Relaxed structures from a DFT study of the reaction O-H* + O-Al(NMe2)2* → (O)2Al(NMe2)* + HNMe2 (later ligand exchange; following O-H* + Al(NMe2)3 → O-Al(NMe2)2* + HNMe2; the grafted Al is bonded to one O and one OH of the surface) on hydroxylated α-Al2O3(0001), with 15.3 bridging OH per nm²

They can include metastable forms, forms that only their symmetry keeps from distorting, and reference structures, such as a clean host or a free molecule. Many lattices were held, and may come from another functional. Learned potentials proposed many of the starting structures, and made any amorphous part.

A slab (50 Al, 4 C, 32 H, 2 N and 84 O atoms), relaxed in r2SCAN+rVV10 with the first 35 atoms held:
172
Lattice="12.5758 0 0 -6.2879 10.891 0 0 0 25" pbc="T T F"
Al 0.001 0 6
Al 8.085 1.556 6
Al 3.594 3.112 6
Al -0.897 4.668 6
Al 7.187 6.224 6
Al 2.696 7.78 6
Al -1.796 9.335 6
O 11.002 0.59 6.137
O 1.299 1.069 6.137
O 3.871 1.453 6.137
O 6.511 2.146 6.137
O 9.383 2.625 6.137
O -0.621 3.009 6.137
O 2.019 3.702 6.137
O 4.892 4.181 6.137
O 7.464 4.565 6.137
O -2.472 5.258 6.137
O 0.401 5.737 6.137
O 2.972 6.121 6.137
O 5.612 6.814 6.137
O -4.091 7.293 6.137
O -1.519 7.677 6.137
O 1.121 8.369 6.137
O 3.994 8.848 6.137
O 6.565 9.233 6.137
O -3.37 9.925 6.137
O -0.498 10.404 6.137
O 2.074 10.789 6.137
Al 5.391 1.038 7.002
Al 0.899 2.594 7.002
Al 8.984 4.149 7.002
Al 4.492 5.705 7.002
Al 0.001 7.261 7.002
Al -4.491 8.817 7.002
Al 3.594 10.373 7.002
Al 2.695 0.519 7.281
Al 10.78 2.073 7.278
Al 6.29 3.631 7.278
Al 1.799 5.188 7.278
Al -2.696 6.743 7.275
Al 5.39 8.299 7.28
Al 0.901 9.854 7.276
O 4.277 0.07 8.281
O 6.788 0.557 8.275
O 9.601 0.929 8.275
O -0.211 1.622 8.275
O 2.298 2.122 8.288
O 5.111 2.49 8.284
O 7.869 3.175 8.279
O 10.376 3.669 8.269
O 0.622 4.046 8.284
O 3.382 4.728 8.281
O 5.889 5.22 8.28
O 8.698 5.598 8.275
O -1.121 6.292 8.269
O 1.397 6.784 8.272
O 4.208 7.15 8.276
O 6.973 7.847 8.276
O -3.094 8.34 8.274
O -0.285 8.713 8.277
O 2.476 9.4 8.276
O 4.993 9.893 8.274
O -4.772 10.27 8.278
Al 8.092 1.548 9.149
Al -0.911 4.666 9.139
Al 7.189 6.224 9.147
Al -1.801 9.336 9.15
Al 0.002 0 9.152
Al 3.603 3.112 9.155
Al 2.697 7.78 9.157
Al 5.394 1.031 9.607
Al 0.9 2.598 9.613
Al 8.978 4.144 9.606
Al 4.496 5.708 9.609
Al -0.014 7.278 9.59
Al -4.494 8.817 9.608
Al 3.597 10.363 9.61
O -0.635 3.23 10.433
O 0.176 5.647 10.426
O 2.959 6.311 10.444
O 5.812 6.7 10.45
O 3.801 8.73 10.448
O 8.363 0.113 10.456
O 11.194 0.476 10.458
O 1.121 0.972 10.467
O 3.871 1.679 10.461
O 6.705 2.025 10.458
O 9.197 2.512 10.461
O 2.233 3.614 10.499
O 4.704 4.084 10.502
O 7.463 4.785 10.463
O -2.295 5.138 10.462
O 8.305 7.184 10.456
O -1.526 7.901 10.454
O 1.305 8.232 10.471
O 6.569 9.462 10.459
O -3.182 9.813 10.463
O -0.678 10.293 10.465
Al 1.711 5.227 11.294
Al 2.701 0.51 11.386
Al 10.784 2.067 11.378
Al 6.315 3.615 11.372
Al -2.691 6.733 11.381
Al 5.391 8.306 11.392
Al 0.915 9.833 11.38
Al 12.561 0.022 11.727
Al 8.071 1.561 11.72
Al 3.592 3.107 11.735
Al -0.92 4.669 11.714
Al 7.166 6.255 11.71
Al 2.682 7.749 11.747
Al -1.809 9.345 11.716
O 5.155 2.615 12.536
O 0.652 4.195 12.47
O 4.264 7.36 12.498
O 6.953 0.424 12.611
H 4.841 0.586 12.632
O 9.614 1.094 12.553
O -0.416 1.553 12.614
O 2.468 1.999 12.622
H 0.326 2.186 12.62
O 7.669 3.093 12.62
O -2.04 3.549 12.604
H 8.432 3.698 12.647
O 6.034 5.108 12.611
O 8.7 5.763 12.564
O -1.313 6.2 12.608
H -0.564 6.821 12.635
O 6.782 7.773 12.614
O -2.935 8.215 12.602
H 7.541 8.382 12.639
O -0.265 8.852 12.562
O 2.27 9.297 12.614
O 5.137 9.799 12.593
H 3.053 9.878 12.635
O -4.757 10.442 12.562
O -2.208 10.868 12.621
O 1.706 6.541 12.677
H 4.32 5.028 12.754
O 3.43 4.593 12.893
H 7.374 0.124 13.423
H 2.851 1.684 13.445
H -1.651 3.265 13.436
H 6.442 4.829 13.438
H -2.546 7.934 13.435
H 5.442 9.455 13.437
H 9.812 1.29 13.469
H 5.374 2.773 13.455
H 0.794 4.293 13.467
H 8.858 6.038 13.468
H 4.376 7.212 13.468
H -0.098 9.123 13.466
H -4.601 10.674 13.478
Al 2.5 5.71 14
H 2.71 8.485 14.93
N 1.323 4.675 14.975
H -0.159 6.158 15.044
N 3.721 6.648 15.016
H 2.679 3.093 15.227
H 4.842 4.919 15.439
C 0.2 5.311 15.638
C 3.353 7.921 15.613
H 1.021 2.718 15.732
C 1.786 3.512 15.705
H -0.648 4.615 15.75
H 4.244 8.542 15.812
C 4.592 5.888 15.89
H 5.54 6.419 16.074
H 0.451 5.673 16.649
H 2.827 7.806 16.578
H 2.05 3.745 16.75
H 4.14 5.681 16.877

A slab (50 Al, 4 C, 32 H, 2 N and 84 O atoms), relaxed in r2SCAN+rVV10 with the first 35 atoms held:
172
Lattice="12.5758 0 0 -6.2879 10.891 0 0 0 25" pbc="T T F"
Al 0.001 0 6
Al 8.085 1.556 6
Al 3.594 3.112 6
Al -0.897 4.668 6
Al 7.187 6.224 6
Al 2.696 7.78 6
Al -1.796 9.335 6
O 11.002 0.59 6.137
O 1.299 1.069 6.137
O 3.871 1.453 6.137
O 6.511 2.146 6.137
O 9.383 2.625 6.137
O -0.621 3.009 6.137
O 2.019 3.702 6.137
O 4.892 4.181 6.137
O 7.464 4.565 6.137
O -2.472 5.258 6.137
O 0.401 5.737 6.137
O 2.972 6.121 6.137
O 5.612 6.814 6.137
O -4.091 7.293 6.137
O -1.519 7.677 6.137
O 1.121 8.369 6.137
O 3.994 8.848 6.137
O 6.565 9.233 6.137
O -3.37 9.925 6.137
O -0.498 10.404 6.137
O 2.074 10.789 6.137
Al 5.391 1.038 7.002
Al 0.899 2.594 7.002
Al 8.984 4.149 7.002
Al 4.492 5.705 7.002
Al 0.001 7.261 7.002
Al -4.491 8.817 7.002
Al 3.594 10.373 7.002
Al 2.695 0.519 7.279
Al 10.781 2.076 7.279
Al 6.29 3.63 7.279
Al 1.796 5.185 7.276
Al -2.695 6.741 7.278
Al 5.393 8.299 7.279
Al 0.899 9.856 7.277
O 4.28 0.067 8.279
O 6.788 0.557 8.278
O 9.599 0.931 8.276
O -0.215 1.625 8.276
O 2.296 2.117 8.273
O 5.111 2.49 8.279
O 7.869 3.177 8.279
O 10.379 3.668 8.278
O 0.612 4.049 8.279
O 3.383 4.734 8.275
O 5.889 5.224 8.28
O 8.699 5.597 8.278
O -1.118 6.292 8.276
O 1.399 6.783 8.275
O 4.209 7.153 8.275
O 6.97 7.845 8.277
O -3.093 8.337 8.277
O -0.285 8.712 8.28
O 2.48 9.401 8.278
O 4.994 9.895 8.277
O -4.772 10.265 8.272
Al 3.597 3.106 9.141
Al 2.698 7.779 9.137
Al 0.009 0.003 9.15
Al 8.088 1.554 9.151
Al -0.91 4.665 9.162
Al 7.19 6.223 9.152
Al -1.805 9.338 9.151
Al 5.39 1.032 9.613
Al 0.898 2.59 9.61
Al 8.979 4.148 9.614
Al 4.5 5.699 9.602
Al -0.016 7.277 9.59
Al -4.49 8.821 9.61
Al 3.602 10.375 9.605
O 1.112 0.956 10.448
O 3.868 1.672 10.449
O 2.216 3.62 10.438
O 0.188 5.657 10.445
O 8.368 0.117 10.457
O 11.188 0.48 10.461
O 6.7 2.026 10.467
O 9.198 2.517 10.465
O -0.607 3.243 10.469
O 4.695 4.08 10.487
O 7.453 4.783 10.462
O -2.285 5.134 10.47
O 2.978 6.328 10.457
O 5.796 6.7 10.463
O 8.289 7.179 10.454
O -1.527 7.895 10.467
O 1.312 8.246 10.463
O 3.822 8.732 10.452
O 6.571 9.458 10.461
O -3.183 9.818 10.463
O -0.672 10.284 10.471
Al 1.742 5.191 11.281
Al 2.695 0.525 11.436
Al 10.786 2.084 11.386
Al 6.294 3.622 11.398
Al -2.724 6.716 11.375
Al 5.416 8.302 11.388
Al 0.921 9.844 11.368
Al -0.015 0.026 11.714
Al 8.066 1.567 11.721
Al 3.58 3.098 11.7
Al 7.147 6.236 11.725
Al 2.736 7.788 11.695
Al -1.818 9.341 11.709
Al -0.87 4.692 11.77
O 2.451 2.01 12.53
O 5.123 2.65 12.544
O 6.951 0.406 12.607
O 9.61 1.103 12.567
O -0.415 1.557 12.6
H 0.34 2.173 12.59
O 7.662 3.087 12.628
O -2.021 3.561 12.618
O 0.668 4.353 12.631
O 6.02 5.105 12.612
O 8.678 5.746 12.556
O -1.399 6.205 12.638
O 1.663 6.631 12.612
O 4.25 7.302 12.555
O 6.773 7.769 12.619
O -2.973 8.222 12.568
H 7.535 8.376 12.642
O -0.263 8.798 12.595
O 2.287 9.299 12.596
O 5.141 9.78 12.596
H 3.038 9.92 12.646
O -4.778 10.452 12.591
O -2.205 10.838 12.627
H 4.798 0.603 12.68
H 8.415 3.705 12.652
O 3.17 4.655 12.716
H 3.919 5.293 12.731
H -0.834 6.98 12.747
H 0.833 7.105 12.752
H 7.361 0.137 13.435
H 6.405 4.819 13.446
H 5.532 9.506 13.431
H 9.772 1.368 13.473
H 2.286 2.33 13.503
H 5.27 2.779 13.481
H -1.629 3.283 13.451
H 8.895 5.953 13.465
H 4.369 7.54 13.476
H -2.727 8.007 13.47
H -0.148 9.171 13.474
H -4.606 10.815 13.464
Al 1.739 4.783 13.976
H 2.014 7.845 14.485
N 2.063 3.11 14.826
H 0.09 2.39 14.923
H 4.07 3.659 15.127
H 1.317 1.198 15.361
H 3.726 1.937 15.43
C 1.049 2.269 15.433
N 1.653 5.954 15.372
C 1.698 7.398 15.424
C 3.325 2.961 15.53
H 0.715 7.836 15.694
H 2.397 7.74 16.208
H 0.899 2.471 16.507
H 3.242 3.174 16.608
H 1.319 4.388 16.748
C 1.384 5.473 16.714
H 0.433 5.876 17.106
H 2.169 5.787 17.425

A slab (50 Al, 4 C, 32 H, 2 N and 84 O atoms), relaxed in r2SCAN+rVV10 with the first 35 atoms held:
172
Lattice="12.5758 0 0 -6.2879 10.891 0 0 0 25" pbc="T T F"
Al 0.001 0 6
Al 8.085 1.556 6
Al 3.594 3.112 6
Al -0.897 4.668 6
Al 7.187 6.224 6
Al 2.696 7.78 6
Al -1.796 9.335 6
O 11.002 0.59 6.137
O 1.299 1.069 6.137
O 3.871 1.453 6.137
O 6.511 2.146 6.137
O 9.383 2.625 6.137
O -0.621 3.009 6.137
O 2.019 3.702 6.137
O 4.892 4.181 6.137
O 7.464 4.565 6.137
O -2.472 5.258 6.137
O 0.401 5.737 6.137
O 2.972 6.121 6.137
O 5.612 6.814 6.137
O -4.091 7.293 6.137
O -1.519 7.677 6.137
O 1.121 8.369 6.137
O 3.994 8.848 6.137
O 6.565 9.233 6.137
O -3.37 9.925 6.137
O -0.498 10.404 6.137
O 2.074 10.788 6.137
Al 5.39 1.038 7.002
Al 0.899 2.594 7.002
Al 8.984 4.149 7.002
Al 4.492 5.705 7.002
Al 0.001 7.261 7.002
Al -4.49 8.817 7.002
Al 3.594 10.373 7.002
Al 2.694 0.519 7.281
Al 10.78 2.073 7.278
Al 6.291 3.631 7.278
Al 1.798 5.189 7.278
Al -2.696 6.743 7.275
Al 5.39 8.299 7.281
Al 0.901 9.854 7.277
O 4.277 0.07 8.281
O 6.788 0.557 8.275
O 9.601 0.93 8.275
O -0.211 1.622 8.276
O 2.298 2.123 8.288
O 5.111 2.49 8.284
O 7.869 3.175 8.279
O 10.377 3.669 8.27
O 0.622 4.047 8.285
O 3.382 4.728 8.282
O 5.889 5.22 8.279
O 8.698 5.598 8.275
O -1.121 6.291 8.269
O 1.397 6.785 8.273
O 4.208 7.15 8.277
O 6.973 7.847 8.276
O -3.094 8.34 8.274
O -0.285 8.713 8.277
O 2.476 9.4 8.276
O 4.993 9.893 8.274
O -4.772 10.27 8.278
Al 8.092 1.548 9.148
Al -0.91 4.666 9.14
Al 7.188 6.224 9.147
Al 0.002 0 9.153
Al 3.603 3.112 9.155
Al 2.697 7.78 9.158
Al -1.801 9.336 9.15
Al 5.394 1.031 9.607
Al 0.9 2.599 9.614
Al 8.978 4.144 9.606
Al 4.496 5.709 9.61
Al -0.013 7.278 9.591
Al -4.494 8.817 9.608
Al 3.597 10.363 9.61
O -0.635 3.23 10.434
O 0.178 5.647 10.428
O 2.959 6.311 10.445
O 5.813 6.7 10.449
O 3.801 8.731 10.448
O 8.364 0.113 10.458
O 11.194 0.477 10.458
O 1.121 0.973 10.468
O 3.871 1.679 10.461
O 6.706 2.025 10.457
O 9.197 2.513 10.46
O 2.233 3.615 10.5
O 4.704 4.083 10.502
O 7.463 4.785 10.463
O -2.295 5.138 10.462
O 8.305 7.184 10.456
O -1.526 7.901 10.454
O 1.305 8.232 10.472
O 6.569 9.463 10.458
O -3.182 9.813 10.463
O -0.678 10.293 10.465
Al 1.712 5.228 11.298
Al 2.701 0.51 11.386
Al 10.784 2.068 11.378
Al 6.314 3.615 11.371
Al -2.691 6.733 11.381
Al 5.392 8.307 11.392
Al 0.915 9.833 11.382
Al 12.561 0.023 11.727
Al 8.071 1.561 11.719
Al 3.592 3.106 11.735
Al -0.919 4.67 11.714
Al 7.166 6.255 11.709
Al 2.684 7.75 11.749
Al -1.809 9.345 11.716
O 5.156 2.614 12.535
O 0.652 4.197 12.474
O 4.267 7.361 12.495
O 6.953 0.424 12.612
H 4.842 0.585 12.632
O 9.613 1.097 12.557
O -0.416 1.554 12.615
O 2.468 1.999 12.622
H 0.325 2.187 12.621
O 7.668 3.093 12.619
O -2.04 3.549 12.605
H 8.431 3.699 12.646
O 6.033 5.108 12.61
O 8.7 5.763 12.563
O -1.314 6.201 12.608
H -0.566 6.823 12.636
O 6.782 7.772 12.614
O -2.936 8.215 12.601
H 7.541 8.381 12.639
O -0.266 8.852 12.562
O 2.271 9.297 12.617
O 5.137 9.799 12.591
H 3.052 9.879 12.639
O -4.756 10.442 12.562
O -2.207 10.868 12.621
O 1.711 6.542 12.682
H 4.32 5.027 12.752
O 3.429 4.593 12.891
H 7.373 0.126 13.424
H 2.852 1.684 13.445
H -1.646 3.266 13.436
H 6.439 4.828 13.437
H -2.55 7.936 13.436
H 5.433 9.46 13.44
H 9.799 1.322 13.469
H 5.376 2.77 13.454
H 0.795 4.3 13.469
H 8.86 6.035 13.468
H 4.386 7.197 13.463
H -0.099 9.123 13.466
H -4.601 10.673 13.478
Al 2.511 5.715 14.004
H 2.826 8.507 14.947
N 1.328 4.688 14.98
H -0.155 6.171 15.042
N 3.761 6.629 15.008
H 2.676 3.101 15.24
H 4.852 4.872 15.39
C 0.204 5.327 15.64
C 3.446 7.908 15.622
C 1.789 3.529 15.718
H 1.019 2.739 15.755
H -0.645 4.631 15.754
C 4.663 5.855 15.838
H 4.364 8.485 15.829
H 5.638 6.359 15.951
H 2.916 7.804 16.585
H 0.455 5.693 16.65
H 2.058 3.769 16.761
H 4.27 5.679 16.855

A slab (50 Al, 4 C, 32 H, 2 N and 84 O atoms), relaxed in r2SCAN+rVV10 with the first 35 atoms held:
172
Lattice="12.5758 0 0 -6.2879 10.891 0 0 0 25" pbc="T T F"
Al 0.001 0 6
Al 8.085 1.556 6
Al 3.594 3.112 6
Al -0.897 4.668 6
Al 7.187 6.224 6
Al 2.696 7.78 6
Al -1.796 9.335 6
O 11.002 0.59 6.137
O 1.299 1.069 6.137
O 3.871 1.453 6.137
O 6.511 2.146 6.137
O 9.383 2.625 6.137
O -0.621 3.009 6.137
O 2.019 3.702 6.137
O 4.892 4.181 6.137
O 7.464 4.565 6.137
O -2.472 5.258 6.137
O 0.401 5.737 6.137
O 2.972 6.121 6.137
O 5.612 6.814 6.137
O -4.091 7.293 6.137
O -1.519 7.677 6.137
O 1.121 8.369 6.137
O 3.994 8.848 6.137
O 6.565 9.233 6.137
O -3.37 9.925 6.137
O -0.498 10.404 6.137
O 2.074 10.789 6.137
Al 5.391 1.038 7.002
Al 0.899 2.594 7.002
Al 8.984 4.149 7.002
Al 4.492 5.705 7.002
Al 0.001 7.261 7.002
Al -4.491 8.817 7.002
Al 3.594 10.373 7.002
Al 2.695 0.517 7.278
Al 10.781 2.075 7.28
Al 6.291 3.631 7.278
Al 1.795 5.186 7.277
Al -2.693 6.742 7.279
Al 5.391 8.299 7.279
Al 0.899 9.855 7.276
O 4.276 0.068 8.275
O 6.788 0.56 8.275
O 9.6 0.932 8.277
O -0.215 1.623 8.277
O 2.295 2.119 8.278
O 5.11 2.492 8.278
O 7.87 3.178 8.279
O 10.381 3.668 8.278
O 0.615 4.044 8.282
O 3.382 4.733 8.276
O 5.888 5.224 8.284
O 8.7 5.597 8.279
O -1.117 6.29 8.275
O 1.399 6.78 8.274
O 4.21 7.154 8.278
O 6.97 7.843 8.28
O -3.095 8.338 8.275
O -0.287 8.713 8.271
O 2.484 9.404 8.273
O 4.993 9.894 8.276
O -4.774 10.265 8.274
Al 0.005 0 9.148
Al 8.089 1.554 9.149
Al 3.596 3.112 9.135
Al 2.695 7.782 9.142
Al -1.8 9.337 9.149
Al -0.907 4.666 9.161
Al 7.192 6.221 9.155
Al 5.393 1.035 9.605
Al 0.9 2.594 9.612
Al 8.984 4.148 9.612
Al 4.495 5.705 9.606
Al -0.01 7.276 9.596
Al -4.493 8.813 9.609
Al 3.594 10.371 9.606
O 1.11 0.954 10.449
O 3.866 1.675 10.44
O 0.185 5.632 10.436
O 1.314 8.271 10.429
O 8.364 0.12 10.458
O 11.185 0.473 10.463
O 6.7 2.033 10.462
O 9.2 2.517 10.465
O -0.61 3.23 10.473
O 2.217 3.626 10.467
O 4.697 4.083 10.494
O 7.461 4.785 10.466
O -2.285 5.129 10.475
O 2.978 6.327 10.457
O 5.798 6.695 10.471
O 8.299 7.179 10.463
O -1.522 7.901 10.455
O 3.813 8.735 10.46
O 6.565 9.451 10.463
O -3.188 9.811 10.461
O -0.684 10.297 10.456
Al 1.731 5.225 11.311
Al 2.693 0.509 11.401
Al 10.783 2.072 11.382
Al 6.302 3.626 11.393
Al -2.687 6.725 11.382
Al 5.397 8.289 11.39
Al 0.901 9.846 11.377
Al 12.555 0.009 11.713
Al 8.068 1.569 11.717
Al 3.596 3.086 11.683
Al 7.166 6.238 11.726
Al 2.685 7.8 11.707
Al -1.819 9.349 11.714
Al -0.875 4.67 11.766
O 2.435 2.003 12.514
O 5.129 2.638 12.54
O 1.546 6.678 12.485
O 6.945 0.436 12.605
O 9.61 1.098 12.567
O -0.414 1.541 12.608
H 0.345 2.151 12.568
O 7.67 3.092 12.628
O -2.023 3.546 12.626
O 6.038 5.102 12.624
O 8.706 5.757 12.569
O -1.319 6.215 12.612
H -0.568 6.837 12.619
O 4.216 7.301 12.57
O 6.767 7.761 12.626
O -2.945 8.213 12.597
O -0.274 8.874 12.558
O 2.276 9.316 12.618
O 5.142 9.769 12.608
H 3.026 9.937 12.645
O -4.774 10.437 12.575
O -2.226 10.86 12.616
H 4.798 0.602 12.659
H 8.425 3.707 12.652
O 0.661 4.28 12.656
H 7.524 8.374 12.65
O 3.188 4.571 12.8
H 3.901 5.247 12.844
H 7.349 0.142 13.427
H -1.619 3.251 13.447
H 6.458 4.799 13.435
H -2.554 7.939 13.431
H 5.551 9.487 13.432
H 9.762 1.375 13.471
H 2.446 2.005 13.513
H 5.307 2.766 13.471
H 8.874 6.03 13.472
H 1.591 6.535 13.476
H 4.336 7.613 13.469
H -0.117 9.149 13.462
H -4.58 10.729 13.468
Al 1.781 4.319 13.981
H 0.167 1.972 14.945
N 2.101 2.796 14.994
N 1.685 5.85 15.005
H -0.413 5.862 15.063
H 3.766 6.082 15.214
H 4.069 3.433 15.404
C 0.996 2.112 15.647
C 0.439 6.233 15.643
C 2.833 6.404 15.693
H 0.34 7.331 15.697
H 2.816 7.508 15.675
C 3.244 2.893 15.888
H 1.303 1.112 15.994
H 3.619 1.896 16.164
H 0.621 2.651 16.535
H 0.353 5.854 16.676
H 3.014 3.428 16.826
H 2.887 6.1 16.752

A slab (50 Al, 4 C, 32 H, 2 N and 84 O atoms), relaxed in r2SCAN+rVV10 with the first 35 atoms held:
172
Lattice="12.5758 0 0 -6.2879 10.891 0 0 0 25" pbc="T T F"
Al 0.001 0 6
Al 8.085 1.556 6
Al 3.594 3.112 6
Al -0.897 4.668 6
Al 7.187 6.224 6
Al 2.696 7.78 6
Al -1.796 9.335 6
O 11.002 0.59 6.137
O 1.299 1.069 6.137
O 3.871 1.453 6.137
O 6.511 2.146 6.137
O 9.383 2.625 6.137
O -0.621 3.009 6.137
O 2.019 3.702 6.137
O 4.892 4.181 6.137
O 7.464 4.565 6.137
O -2.472 5.258 6.137
O 0.401 5.737 6.137
O 2.972 6.121 6.137
O 5.612 6.814 6.137
O -4.091 7.293 6.137
O -1.519 7.677 6.137
O 1.121 8.369 6.137
O 3.994 8.848 6.137
O 6.565 9.233 6.137
O -3.37 9.925 6.137
O -0.498 10.404 6.137
O 2.074 10.789 6.137
Al 5.391 1.038 7.002
Al 0.899 2.594 7.002
Al 8.984 4.149 7.002
Al 4.492 5.705 7.002
Al 0.001 7.261 7.002
Al -4.491 8.817 7.002
Al 3.594 10.373 7.002
Al 2.695 0.517 7.279
Al 10.782 2.075 7.28
Al 6.29 3.632 7.278
Al 1.796 5.186 7.277
Al -2.694 6.742 7.278
Al 5.391 8.299 7.28
Al 0.899 9.854 7.276
O 4.277 0.067 8.275
O 6.787 0.56 8.28
O 9.597 0.932 8.279
O -0.215 1.622 8.277
O 2.299 2.117 8.28
O 5.109 2.492 8.28
O 7.869 3.179 8.28
O 10.382 3.667 8.278
O 0.617 4.042 8.281
O 3.382 4.735 8.276
O 5.888 5.225 8.284
O 8.702 5.598 8.28
O -1.115 6.288 8.277
O 1.399 6.782 8.275
O 4.209 7.157 8.279
O 6.97 7.843 8.281
O -3.095 8.336 8.274
O -0.287 8.713 8.273
O 2.481 9.406 8.277
O 4.991 9.894 8.278
O -4.774 10.264 8.274
Al 0.005 -0.001 9.149
Al 8.087 1.559 9.146
Al 3.596 3.117 9.144
Al 2.696 7.782 9.146
Al -1.802 9.335 9.144
Al -0.902 4.662 9.161
Al 7.19 6.221 9.158
Al 5.393 1.037 9.602
Al 0.908 2.591 9.614
Al 8.985 4.152 9.61
Al 4.495 5.709 9.61
Al -0.006 7.268 9.596
Al -4.497 8.81 9.609
Al 3.592 10.374 9.608
O 1.11 0.949 10.449
O 3.875 1.658 10.449
O 0.197 5.627 10.441
O 1.31 8.274 10.43
O 8.355 0.128 10.468
O 11.182 0.475 10.466
O 6.694 2.041 10.47
O 9.205 2.518 10.458
O -0.604 3.226 10.473
O 2.225 3.614 10.467
O 4.694 4.084 10.491
O 7.464 4.794 10.462
O -2.278 5.123 10.473
O 2.979 6.335 10.459
O 5.798 6.703 10.472
O 8.301 7.18 10.466
O -1.523 7.891 10.452
O 3.806 8.743 10.466
O 6.562 9.451 10.463
O -3.19 9.801 10.46
O -0.692 10.297 10.462
Al 1.752 5.217 11.32
Al 2.693 0.499 11.402
Al 10.788 2.071 11.383
Al 6.301 3.659 11.399
Al -2.686 6.706 11.382
Al 5.391 8.293 11.396
Al 0.89 9.851 11.363
Al 12.556 0.01 11.714
Al 8.078 1.593 11.704
Al 3.625 3.059 11.697
Al 7.17 6.252 11.735
Al 2.675 7.814 11.714
Al -1.833 9.308 11.706
Al -0.86 4.663 11.765
O 2.464 1.979 12.515
O 1.542 6.684 12.495
O -0.272 8.887 12.545
O 6.89 0.5 12.614
O 9.599 1.101 12.573
O -0.412 1.54 12.611
H 0.339 2.157 12.577
O 5.153 2.769 12.621
O 7.686 3.113 12.608
O -2.014 3.543 12.623
H 8.433 3.737 12.638
O 6.022 5.138 12.602
O 8.709 5.745 12.567
O -1.309 6.205 12.611
H -0.548 6.814 12.61
O 4.205 7.325 12.576
O 6.767 7.773 12.631
O -2.949 8.183 12.598
O 2.25 9.346 12.614
O 5.138 9.778 12.609
H 3.005 9.962 12.644
O -4.775 10.431 12.576
O -2.248 10.798 12.637
H 4.853 0.419 12.696
O 0.672 4.274 12.658
H 7.516 8.395 12.652
O 3.184 4.57 12.77
H 3.935 5.202 12.836
H 5.577 1.947 12.887
H 7.288 0.195 13.437
H -1.612 3.25 13.446
H 6.33 4.762 13.431
H -2.556 7.911 13.432
H 5.542 9.496 13.435
H 9.745 1.402 13.471
H 2.386 1.999 13.519
H 8.875 6.003 13.474
H 1.641 6.527 13.48
H 4.336 7.61 13.482
H -0.089 9.072 13.467
H -4.582 10.731 13.466
Al 1.801 4.308 13.978
N 2.071 2.759 14.965
N 1.737 5.834 15.011
H -0.356 5.982 15.023
H 0.049 2.193 15.082
H 4.139 3.084 15.178
H 3.825 5.932 15.262
C 0.506 6.307 15.616
C 0.939 2.242 15.718
C 2.904 6.306 15.728
H 0.481 7.411 15.653
H 2.955 7.409 15.728
C 3.286 2.733 15.77
H 1.137 1.219 16.075
H 3.516 1.708 16.096
H 0.703 2.849 16.61
H 3.213 3.356 16.678
H 0.373 5.952 16.652
H 2.919 5.986 16.784
